Simulation summary

Within vdW-DF2, the (001) surface of Ti3Ni (Cmcm) (6.1 Å thick film) is found to have an electron work function of 4.33 eV.
Within PBEsol, the (11-20) surface of Ag6Al (R-3) (11.3 Å film) is found to have a N(E) within ~0.2 eV of EF of 0.317 states/eV per atom.